Calculated properties

## HgGa2S2 (R-3m, rhombohedral)
rev-vdW-DF2 results
volume: 24.5 Å³ per atom

## BeSnAsP (Cc, monoclinic)
r2SCAN+rVV10 results
volume: 20.8 Å³ per atom